DFT results

## Ca2OSe (Pmmn), temperature: 300, mass of: Ca, mass: 24.3
Boltzmann equation in r2SCAN, with Ca's mass set to 24.3 results
directionally averaged κ_L at room temperature from the r2SCAN phonon BTE with one element's mass altered: 6.82 W/(m K)
r2SCAN Boltzmann-transport lattice thermal conductivity κ_l along the best-conducting direction at room temperature after mass substitution on one element: 9.90 W/(m K)
κ_lat along the lowest-conductivity axis (T = 300 K, BTE, r²SCAN, mass of one atomic species changed): 4.54 W/(m K)
κ_L,max/κ_L,min at room temperature (r²SCAN, BTE, mass of one element modified): 2.18
direction-averaged κ_L at room temperature without isotope scattering (r2SCAN phonon BTE, modified atomic mass for one element): 6.96 W/(m K)
mean relative phonon linewidth at room temperature (BTE, r2SCAN, one element's mass changed): 1.66 %

## monoclinic Li4Ca2MgSi2N6 (No. 12), temperature: 300, mass of: Li, mass: 1.0
Boltzmann equation in r2SCAN, with Li's mass set to 1 results
directionally averaged κ_L at room temperature from the r2SCAN phonon BTE with one element's mass altered: 11.93 W/(m K)
r2SCAN Boltzmann-transport lattice thermal conductivity κ_l along the best-conducting direction at room temperature after mass substitution on one element: 16.35 W/(m K)
κ_lat along the lowest-conductivity axis (T = 300 K, BTE, r²SCAN, mass of one atomic species changed): 9.03 W/(m K)
κ_L,max/κ_L,min at room temperature (r²SCAN, BTE, mass of one element modified): 1.81
direction-averaged κ_L at room temperature without isotope scattering (r2SCAN phonon BTE, modified atomic mass for one element): 12.20 W/(m K)
mean relative phonon linewidth at room temperature (BTE, r2SCAN, one element's mass changed): 1.50 %

## rhombohedral Sc6WO12 (No. 148), temperature: 300, grain: 20, mass of: Sc, mass: 114.8
Boltzmann equation in r2SCAN, with Sc's mass set to 114.8 results
directionally averaged κ_L at room temperature from the r2SCAN phonon BTE with one element's mass altered: 4.93 W/(m K)
r2SCAN Boltzmann-transport lattice thermal conductivity κ_l along the best-conducting direction at room temperature after mass substitution on one element: 5.96 W/(m K)
κ_lat along the lowest-conductivity axis (T = 300 K, BTE, r²SCAN, mass of one atomic species changed): 4.41 W/(m K)
κ_L,max/κ_L,min at room temperature (r²SCAN, BTE, mass of one element modified): 1.35
direction-averaged κ_L at room temperature without isotope scattering (r2SCAN phonon BTE, modified atomic mass for one element): 4.93 W/(m K)
mean relative phonon linewidth at room temperature (BTE, r2SCAN, one element's mass changed): 2.78 %

## monoclinic Cd2Zn2TeSe3 (No. 5), temperature: 300, mass of: Cd, mass: 65.4
Boltzmann equation in r2SCAN, with Cd's mass set to 65.4 results
directionally averaged κ_L at room temperature from the r2SCAN phonon BTE with one element's mass altered: 6.78 W/(m K)
r2SCAN Boltzmann-transport lattice thermal conductivity κ_l along the best-conducting direction at room temperature after mass substitution on one element: 6.95 W/(m K)
κ_lat along the lowest-conductivity axis (T = 300 K, BTE, r²SCAN, mass of one atomic species changed): 6.66 W/(m K)
κ_L,max/κ_L,min at room temperature (r²SCAN, BTE, mass of one element modified): 1.04
direction-averaged κ_L at room temperature without isotope scattering (r2SCAN phonon BTE, modified atomic mass for one element): 6.91 W/(m K)
mean relative phonon linewidth at room temperature (BTE, r2SCAN, one element's mass changed): 1.43 %

## monoclinic Cd2Sn2Bi3P (No. 5), temperature: 300, mass of: Bi, mass: 121.8
Boltzmann equation in r2SCAN+rVV10, with Bi's mass set to 121.8 results
remark: without scattering by electrons; metallic, and in good metals electrons carry most of the heat; the lattice part leaves out scattering by electrons, so may be too high
directionally averaged κ_L at room temperature from the r2SCAN phonon BTE with one element's mass altered: 1.17 W/(m K)
r2SCAN Boltzmann-transport lattice thermal conductivity κ_l along the best-conducting direction at room temperature after mass substitution on one element: 1.26 W/(m K)
κ_lat along the lowest-conductivity axis (T = 300 K, BTE, r²SCAN, mass of one atomic species changed): 1.05 W/(m K)
κ_L,max/κ_L,min at room temperature (r²SCAN, BTE, mass of one element modified): 1.20
direction-averaged κ_L at room temperature without isotope scattering (r2SCAN phonon BTE, modified atomic mass for one element): 1.17 W/(m K)
a-axis lattice thermal conductivity κ_lat at room temperature with mass substitution on one element (r2SCAN, phonon BTE): 1.12 W/(m K)

## tetragonal Mg4Te3Se (No. 115), temperature: 300, mass of: Se, mass: 127.6
Boltzmann equation in r2SCAN+rVV10, with Se's mass set to 127.6 results
directionally averaged κ_L at room temperature from the r2SCAN phonon BTE with one element's mass altered: 11.70 W/(m K)
r2SCAN Boltzmann-transport lattice thermal conductivity κ_l along the best-conducting direction at room temperature after mass substitution on one element: 12.35 W/(m K)
κ_lat along the lowest-conductivity axis (T = 300 K, BTE, r²SCAN, mass of one atomic species changed): 10.41 W/(m K)
κ_L,max/κ_L,min at room temperature (r²SCAN, BTE, mass of one element modified): 1.19
direction-averaged κ_L at room temperature without isotope scattering (r2SCAN phonon BTE, modified atomic mass for one element): 12.27 W/(m K)
mean relative phonon linewidth at room temperature (BTE, r2SCAN, one element's mass changed): 0.90 %

## PbSb2O6-type CaSb2O6 (P-31m), temperature: 300, mass of: Ca, mass: 137.3
Boltzmann equation in r2SCAN, with Ca's mass set to 137.3 results
directionally averaged κ_L at room temperature from the r2SCAN phonon BTE with one element's mass altered: 10.40 W/(m K)
r2SCAN Boltzmann-transport lattice thermal conductivity κ_l along the best-conducting direction at room temperature after mass substitution on one element: 12.62 W/(m K)
κ_lat along the lowest-conductivity axis (T = 300 K, BTE, r²SCAN, mass of one atomic species changed): 5.97 W/(m K)
κ_L,max/κ_L,min at room temperature (r²SCAN, BTE, mass of one element modified): 2.11
direction-averaged κ_L at room temperature without isotope scattering (r2SCAN phonon BTE, modified atomic mass for one element): 10.63 W/(m K)
mean relative phonon linewidth at room temperature (BTE, r2SCAN, one element's mass changed): 0.84 %

## rhombohedral HgCd4Te5 (No. 160), temperature: 300, mass of: Hg, mass: 112.4
Boltzmann equation in r2SCAN+rVV10, with Hg's mass set to 112.4 results
directionally averaged κ_L at room temperature from the r2SCAN phonon BTE with one element's mass altered: 1.75 W/(m K)
r2SCAN Boltzmann-transport lattice thermal conductivity κ_l along the best-conducting direction at room temperature after mass substitution on one element: 1.82 W/(m K)
κ_lat along the lowest-conductivity axis (T = 300 K, BTE, r²SCAN, mass of one atomic species changed): 1.61 W/(m K)
κ_L,max/κ_L,min at room temperature (r²SCAN, BTE, mass of one element modified): 1.13
direction-averaged κ_L at room temperature without isotope scattering (r2SCAN phonon BTE, modified atomic mass for one element): 1.76 W/(m K)
mean relative phonon linewidth at room temperature (BTE, r2SCAN, one element's mass changed): 4.88 %

## rhombohedral In3AlO6 (No. 146), temperature: 300, mass of: In, mass: 27.0
Boltzmann equation in r2SCAN, with In's mass set to 27 results
directionally averaged κ_L at room temperature from the r2SCAN phonon BTE with one element's mass altered: 14.52 W/(m K)
r2SCAN Boltzmann-transport lattice thermal conductivity κ_l along the best-conducting direction at room temperature after mass substitution on one element: 15.03 W/(m K)
κ_lat along the lowest-conductivity axis (T = 300 K, BTE, r²SCAN, mass of one atomic species changed): 13.50 W/(m K)
κ_L,max/κ_L,min at room temperature (r²SCAN, BTE, mass of one element modified): 1.11
direction-averaged κ_L at room temperature without isotope scattering (r2SCAN phonon BTE, modified atomic mass for one element): 14.53 W/(m K)
mean relative phonon linewidth at room temperature (BTE, r2SCAN, one element's mass changed): 1.35 %

## tetragonal MgHgSi2P4 (No. 82), temperature: 300, grain: 20, mass of: Hg, mass: 24.3
Boltzmann equation in r2SCAN, with Hg's mass set to 24.3 results
directionally averaged κ_L at room temperature from the r2SCAN phonon BTE with one element's mass altered: 16.58 W/(m K)
r2SCAN Boltzmann-transport lattice thermal conductivity κ_l along the best-conducting direction at room temperature after mass substitution on one element: 17.09 W/(m K)
κ_lat along the lowest-conductivity axis (T = 300 K, BTE, r²SCAN, mass of one atomic species changed): 16.33 W/(m K)
κ_L,max/κ_L,min at room temperature (r²SCAN, BTE, mass of one element modified): 1.05
direction-averaged κ_L at room temperature without isotope scattering (r2SCAN phonon BTE, modified atomic mass for one element): 16.71 W/(m K)
mean relative phonon linewidth at room temperature (BTE, r2SCAN, one element's mass changed): 0.87 %

## monoclinic NdYI3 (No. 12), temperature: 300, mass of: I, mass: 35.5
Boltzmann equation in r2SCAN+rVV10, with I's mass set to 35.5 results
directionally averaged κ_L at room temperature from the r2SCAN phonon BTE with one element's mass altered: 2.91 W/(m K)
r2SCAN Boltzmann-transport lattice thermal conductivity κ_l along the best-conducting direction at room temperature after mass substitution on one element: 5.33 W/(m K)
κ_lat along the lowest-conductivity axis (T = 300 K, BTE, r²SCAN, mass of one atomic species changed): 0.78 W/(m K)
κ_L,max/κ_L,min at room temperature (r²SCAN, BTE, mass of one element modified): 6.81
direction-averaged κ_L at room temperature without isotope scattering (r2SCAN phonon BTE, modified atomic mass for one element): 2.94 W/(m K)
mean relative phonon linewidth at room temperature (BTE, r2SCAN, one element's mass changed): 1.49 %

## Zn3BeS4 (I-42m), temperature: 300, grain: 20, mass of: Be, mass: 65.4
Boltzmann equation in r2SCAN, with Be's mass set to 65.4 results
directionally averaged κ_L at room temperature from the r2SCAN phonon BTE with one element's mass altered: 27.28 W/(m K)
r2SCAN Boltzmann-transport lattice thermal conductivity κ_l along the best-conducting direction at room temperature after mass substitution on one element: 27.87 W/(m K)
κ_lat along the lowest-conductivity axis (T = 300 K, BTE, r²SCAN, mass of one atomic species changed): 26.99 W/(m K)
κ_L,max/κ_L,min at room temperature (r²SCAN, BTE, mass of one element modified): 1.03
direction-averaged κ_L at room temperature without isotope scattering (r2SCAN phonon BTE, modified atomic mass for one element): 28.86 W/(m K)
mean relative phonon linewidth at room temperature (BTE, r2SCAN, one element's mass changed): 1.59 %

## Ca2TeS (R3m), temperature: 300, grain: 20, mass of: S, mass: 79.0
Boltzmann equation in r2SCAN+rVV10, with S's mass set to 79 results
directionally averaged κ_L at room temperature from the r2SCAN phonon BTE with one element's mass altered: 2.33 W/(m K)
r2SCAN Boltzmann-transport lattice thermal conductivity κ_l along the best-conducting direction at room temperature after mass substitution on one element: 2.85 W/(m K)
κ_lat along the lowest-conductivity axis (T = 300 K, BTE, r²SCAN, mass of one atomic species changed): 1.30 W/(m K)
κ_L,max/κ_L,min at room temperature (r²SCAN, BTE, mass of one element modified): 2.20
direction-averaged κ_L at room temperature without isotope scattering (r2SCAN phonon BTE, modified atomic mass for one element): 2.35 W/(m K)
mean relative phonon linewidth at room temperature (BTE, r2SCAN, one element's mass changed): 2.28 %

## tetragonal Ba2YTaO6 (No. 87), temperature: 300, mass of: Ba, mass: 87.6
Boltzmann equation in r2SCAN, with Ba's mass set to 87.6 results
directionally averaged κ_L at room temperature from the r2SCAN phonon BTE with one element's mass altered: 2.40 W/(m K)
r2SCAN Boltzmann-transport lattice thermal conductivity κ_l along the best-conducting direction at room temperature after mass substitution on one element: 2.46 W/(m K)
κ_lat along the lowest-conductivity axis (T = 300 K, BTE, r²SCAN, mass of one atomic species changed): 2.36 W/(m K)
κ_L,max/κ_L,min at room temperature (r²SCAN, BTE, mass of one element modified): 1.04
direction-averaged κ_L at room temperature without isotope scattering (r2SCAN phonon BTE, modified atomic mass for one element): 2.40 W/(m K)
mean relative phonon linewidth at room temperature (BTE, r2SCAN, one element's mass changed): 4.30 %

## orthorhombic Ca2CdAs2 (No. 36), temperature: 300, mass of: Ca, mass: 87.6
Boltzmann equation in r2SCAN+rVV10, with Ca's mass set to 87.6 results
directionally averaged κ_L at room temperature from the r2SCAN phonon BTE with one element's mass altered: 1.77 W/(m K)
r2SCAN Boltzmann-transport lattice thermal conductivity κ_l along the best-conducting direction at room temperature after mass substitution on one element: 2.27 W/(m K)
κ_lat along the lowest-conductivity axis (T = 300 K, BTE, r²SCAN, mass of one atomic species changed): 1.41 W/(m K)
κ_L,max/κ_L,min at room temperature (r²SCAN, BTE, mass of one element modified): 1.62
direction-averaged κ_L at room temperature without isotope scattering (r2SCAN phonon BTE, modified atomic mass for one element): 1.78 W/(m K)
mean relative phonon linewidth at room temperature (BTE, r2SCAN, one element's mass changed): 2.30 %

## tetragonal Li2MgSnS4 (No. 82), temperature: 300, mass of: Li, mass: 112.4
Boltzmann equation in r2SCAN, with Li's mass set to 112.4 results
directionally averaged κ_L at room temperature from the r2SCAN phonon BTE with one element's mass altered: 4.22 W/(m K)
r2SCAN Boltzmann-transport lattice thermal conductivity κ_l along the best-conducting direction at room temperature after mass substitution on one element: 4.66 W/(m K)
κ_lat along the lowest-conductivity axis (T = 300 K, BTE, r²SCAN, mass of one atomic species changed): 4.01 W/(m K)
κ_L,max/κ_L,min at room temperature (r²SCAN, BTE, mass of one element modified): 1.16
direction-averaged κ_L at room temperature without isotope scattering (r2SCAN phonon BTE, modified atomic mass for one element): 4.41 W/(m K)
mean relative phonon linewidth at room temperature (BTE, r2SCAN, one element's mass changed): 1.78 %

## monoclinic Li2ZnGeO4 (No. 7), temperature: 300, mass of: Li, mass: 108.0
Boltzmann equation in r2SCAN, with Li's mass set to 108 results
directionally averaged κ_L at room temperature from the r2SCAN phonon BTE with one element's mass altered: 8.94 W/(m K)
r2SCAN Boltzmann-transport lattice thermal conductivity κ_l along the best-conducting direction at room temperature after mass substitution on one element: 9.65 W/(m K)
κ_lat along the lowest-conductivity axis (T = 300 K, BTE, r²SCAN, mass of one atomic species changed): 8.49 W/(m K)
κ_L,max/κ_L,min at room temperature (r²SCAN, BTE, mass of one element modified): 1.14
direction-averaged κ_L at room temperature without isotope scattering (r2SCAN phonon BTE, modified atomic mass for one element): 9.43 W/(m K)
mean relative phonon linewidth at room temperature (BTE, r2SCAN, one element's mass changed): 2.13 %

## trigonal TlPt2S3 (No. 164), temperature: 300, mass of: S, mass: 79.0
Boltzmann equation in r2SCAN, with S's mass set to 79 results
directionally averaged κ_L at room temperature from the r2SCAN phonon BTE with one element's mass altered: 2.21 W/(m K)
r2SCAN Boltzmann-transport lattice thermal conductivity κ_l along the best-conducting direction at room temperature after mass substitution on one element: 3.14 W/(m K)
κ_lat along the lowest-conductivity axis (T = 300 K, BTE, r²SCAN, mass of one atomic species changed): 0.33 W/(m K)
κ_L,max/κ_L,min at room temperature (r²SCAN, BTE, mass of one element modified): 9.39
direction-averaged κ_L at room temperature without isotope scattering (r2SCAN phonon BTE, modified atomic mass for one element): 2.25 W/(m K)
mean relative phonon linewidth at room temperature (BTE, r2SCAN, one element's mass changed): 1.66 %

## Li3AgS2 (Ibam), temperature: 300, mass of: Ag, mass: 27.0
Boltzmann equation in r2SCAN+rVV10, with Ag's mass set to 27 results
directionally averaged κ_L at room temperature from the r2SCAN phonon BTE with one element's mass altered: 3.71 W/(m K)
r2SCAN Boltzmann-transport lattice thermal conductivity κ_l along the best-conducting direction at room temperature after mass substitution on one element: 3.94 W/(m K)
κ_lat along the lowest-conductivity axis (T = 300 K, BTE, r²SCAN, mass of one atomic species changed): 3.48 W/(m K)
κ_L,max/κ_L,min at room temperature (r²SCAN, BTE, mass of one element modified): 1.13
direction-averaged κ_L at room temperature without isotope scattering (r2SCAN phonon BTE, modified atomic mass for one element): 3.75 W/(m K)
mean relative phonon linewidth at room temperature (BTE, r2SCAN, one element's mass changed): 3.16 %

## monoclinic Ba3In2P4 (No. 15), temperature: 300, mass of: Ba, mass: 40.1
Boltzmann equation in r2SCAN+rVV10, with Ba's mass set to 40.1 results
directionally averaged κ_L at room temperature from the r2SCAN phonon BTE with one element's mass altered: 1.99 W/(m K)
r2SCAN Boltzmann-transport lattice thermal conductivity κ_l along the best-conducting direction at room temperature after mass substitution on one element: 2.20 W/(m K)
κ_lat along the lowest-conductivity axis (T = 300 K, BTE, r²SCAN, mass of one atomic species changed): 1.70 W/(m K)
κ_L,max/κ_L,min at room temperature (r²SCAN, BTE, mass of one element modified): 1.30
direction-averaged κ_L at room temperature without isotope scattering (r2SCAN phonon BTE, modified atomic mass for one element): 2.00 W/(m K)
mean relative phonon linewidth at room temperature (BTE, r2SCAN, one element's mass changed): 2.10 %

## tetragonal Li2HgSiTe4 (No. 121), temperature: 300, mass of: Hg, mass: 65.4
Boltzmann equation in r2SCAN, with Hg's mass set to 65.4 results
directionally averaged κ_L at room temperature from the r2SCAN phonon BTE with one element's mass altered: 2.40 W/(m K)
r2SCAN Boltzmann-transport lattice thermal conductivity κ_l along the best-conducting direction at room temperature after mass substitution on one element: 2.71 W/(m K)
κ_lat along the lowest-conductivity axis (T = 300 K, BTE, r²SCAN, mass of one atomic species changed): 1.77 W/(m K)
κ_L,max/κ_L,min at room temperature (r²SCAN, BTE, mass of one element modified): 1.53
direction-averaged κ_L at room temperature without isotope scattering (r2SCAN phonon BTE, modified atomic mass for one element): 2.43 W/(m K)
mean relative phonon linewidth at room temperature (BTE, r2SCAN, one element's mass changed): 2.14 %

## Cu2GaBSe4 (I-4), temperature: 300, mass of: Cu, mass: 107.9
Boltzmann equation in r2SCAN, with Cu's mass set to 107.9 results
directionally averaged κ_L at room temperature from the r2SCAN phonon BTE with one element's mass altered: 3.84 W/(m K)
r2SCAN Boltzmann-transport lattice thermal conductivity κ_l along the best-conducting direction at room temperature after mass substitution on one element: 3.93 W/(m K)
κ_lat along the lowest-conductivity axis (T = 300 K, BTE, r²SCAN, mass of one atomic species changed): 3.79 W/(m K)
κ_L,max/κ_L,min at room temperature (r²SCAN, BTE, mass of one element modified): 1.04
direction-averaged κ_L at room temperature without isotope scattering (r2SCAN phonon BTE, modified atomic mass for one element): 3.91 W/(m K)
mean relative phonon linewidth at room temperature (BTE, r2SCAN, one element's mass changed): 2.30 %

## orthorhombic SrCd3O4 (No. 44), temperature: 300, mass of: Sr, mass: 40.1
Boltzmann equation in r2SCAN, with Sr's mass set to 40.1 results
directionally averaged κ_L at room temperature from the r2SCAN phonon BTE with one element's mass altered: 4.94 W/(m K)
r2SCAN Boltzmann-transport lattice thermal conductivity κ_l along the best-conducting direction at room temperature after mass substitution on one element: 7.76 W/(m K)
κ_lat along the lowest-conductivity axis (T = 300 K, BTE, r²SCAN, mass of one atomic species changed): 3.19 W/(m K)
κ_L,max/κ_L,min at room temperature (r²SCAN, BTE, mass of one element modified): 2.44
direction-averaged κ_L at room temperature without isotope scattering (r2SCAN phonon BTE, modified atomic mass for one element): 4.97 W/(m K)
mean relative phonon linewidth at room temperature (BTE, r2SCAN, one element's mass changed): 6.13 %

## tetragonal LiCaAl3N4 (No. 88), temperature: 300, mass of: Ca, mass: 4.0
Boltzmann equation in r2SCAN, with Ca's mass set to 4 results
directionally averaged κ_L at room temperature from the r2SCAN phonon BTE with one element's mass altered: 7.81 W/(m K)
r2SCAN Boltzmann-transport lattice thermal conductivity κ_l along the best-conducting direction at room temperature after mass substitution on one element: 9.16 W/(m K)
κ_lat along the lowest-conductivity axis (T = 300 K, BTE, r²SCAN, mass of one atomic species changed): 7.14 W/(m K)
κ_L,max/κ_L,min at room temperature (r²SCAN, BTE, mass of one element modified): 1.28
direction-averaged κ_L at room temperature without isotope scattering (r2SCAN phonon BTE, modified atomic mass for one element): 7.83 W/(m K)
mean relative phonon linewidth at room temperature (BTE, r2SCAN, one element's mass changed): 1.81 %